monoclinic RbPuF<sub>5</sub> in No. 15; r2SCAN shifted to the HSE06 gap; direct absorption onset at α = 1 μm⁻¹: 3.85 eV; calculated onset–gap separation (E<sub>onset</sub> − E<sub>gap</sub>): 0.09 eV; direct absorption onset at α = 10 μm⁻¹: 7.44 eV; direct absorption coefficient at 589 nm: 0.00 per μm; ideal solar cell efficiency η (thickness L = 0.5 μm, direct absorption): 0.1 %
monoclinic Co<sub>2</sub>Pt in No. 12; r²SCAN; mass per unit volume: 13.7 g/cm3